Computed values

Compound; Symmetry; System; Theory; Remark; Result
ordered Ge0.5Si0.5P; P3m1, no. 156; at p = 1 GPa; GLLB-SC; -; hole mass (harmonic mean over directions) 0.445 m_e
CdPTe3; C2/m, no. 12; uniaxial [100] strain of -2.25%; PBE+D3(BJ); doubtful: the gap is so narrow that the bands may be inverted; hole mass (harmonic mean over directions) 0.425 m_e
YGaN2; P3m1, no. 156; -; PBEsol; -; "hole mass (harmonic mean over directions) 3.696 m_e; shear modulus (Hill average) 38.75 GPa; Young's modulus (Hill average) 105.9 GPa; elastic constant C11 193.6 GPa; elastic constant C12 88.20 GPa"
ScAl3O6; R3, no. 146; -; WC; doubtful; hole mass (harmonic mean over directions) 1.029 m_e